RhZrTe$_{2}$ [P2$_{1}$/c, monoclinic] by r2SCAN+rVV10 => mean Bader charge (Rh) -0.71 e, mean Bader charge (Zr) 1.64 e, mean Bader charge (Te) -0.47 e